hybrid DFT (HSE06) predicts that an O atom (bonded to 2 Si at 1.61 to 1.72 Å with an angle of 159°; 1.7 Å from the defect's centre; 0.1 Å into the amorphous SiO2 from the Si/SiO2 interface at the channel's upper face) at a Si dangling bond (backed by two Si and one O) (charge -1; 0.2 Å into the Si from the Si/SiO2 interface at the channel's upper face) in a stack of HfO2/SiO2 on Si(001) (model 2) (remark: one small model of the interface) has a ground-state IAO charge of O of -0.90 e.